Ni2RuPd (space group P4/mmm) | DFT (r2SCAN) | atomic volume 12.4 Å^3/atom